Calculated properties

formula	case	method	remark	isotropic ¹⁰⁷Ag hyperfine coupling a [MHz]	axial ¹⁰⁷Ag hyperfine coupling b (A∥ = a + 2b) [MHz]
zinc-blende GaAs	Ag-for-Ga substitution (Ag_Ga), charge -1, spin 1/2, about C1 symmetry, nucleus: Ag with 4 As at 2.51 to 2.55 Å, part of the defect, 2.55 Å from the atom with the most spin	DD-PBE0 on HSE06 geometries	transition-metal guests' couplings missed their lab check; sensitive to the k-mesh; the orbital term is left out, and may be large	17.5	-9.74